Interstitial Cr (Crᵢ) in pentatitanium trisilicide [P6₃/mcm] was studied in PBEsol on r2SCAN geometries, where its Cr magnetic moment equals 0.96 μB.
Within optB86b-vdW on r2SCAN geometries, Cr on Hf's site in HfN [Fm-3m] is found to have a Cr magnetic moment of 2.34 μB.
Vacancy-mediated Cr diffusion in titanium disilicide [Cmcm] (on Ti's site, paired with a vacancy of Ti, axes a < c < b) was studied in RPBE on r2SCAN geometries, where its m_Cr at the TS equals 1.28 μB.
Vacancy-mediated Cr diffusion in ruthenium aluminide [Pm3̄m] (on Al's site, paired with a vacancy of Al) was studied in PBEsol on r2SCAN geometries, where its m_Cr at the TS equals 0 μB.